Simulation summary

[vdW-DF-cx] MoRuIr6Co4 (space group P-1): DOS near E_F (about ±0.4 eV) = 1.174 states/eV per atom, spin polarisation near the Fermi level = -7.27 %, largest local magnetic moment (spin contribution) = 0.706 Bohr magnetons
[DFT-HSE06] BeAs₂ (space group P2₁/c), (100) surface plane, 8.4 Å film: surface formation energy = 0.56 J m-2